uncovered β-Si₃N₄(0001), reaction Hf(NEtMe)4 → Hf(NEtMe)3* + NEtMe* (dissociative adsorption), surface cell area 1.50 nm² | r2SCAN+rVV10 | zero-point correction to the activation barrier (from the adsorbed state) -0.03 eV | zero-point correction to the transition-state energy (relative to the separated reactants) 0.04 eV | zero-point correction to the adsorption energy before reaction 0.06 eV